Calculated properties

compound	case	theory	remark	Gibbs energy change under standard-state conditions at 25 °C [kJ mol⁻¹]
aqueous conversion of [Ti(C6H6O7)(OH)(H2O)2]⁺ (distorted octahedral, singlet, ligand bound by 1 alcohol O and 2 carboxyl O, protonated at carboxyl O ×2) to [TiO(C6H7O7)(H2O)2]⁺ (octahedral, singlet, ligand bound by 1 alcohol OH and 2 carboxyl O, protonated at carboxyl O ×2 and coordinated alcohol O)	balanced by liquid water; ligand, in any protonation state: citrate	LC-ωPBE-D3(BJ)/SMD//B3LYP-D4 with no outer waters	not checked against measurements	6.1
aqueous conversion of [Mn(C2H7NO)(OH)(H2O)3]⁺ (octahedral, sextet, ligand bound by 1 alcohol OH and 1 amine N, protonated at coordinated alcohol O) to [Mn(C2H7NO)(OH)(H2O)2]⁺ (trigonal bipyramidal, sextet, ligand bound by 1 alcohol OH and 1 amine N, protonated at coordinated alcohol O)	balanced by liquid water; ligand, in any protonation state: ethanolamine	r²SCAN-D4/SMD//B3LYP-D4 with no outer waters	not checked against measurements	-1.3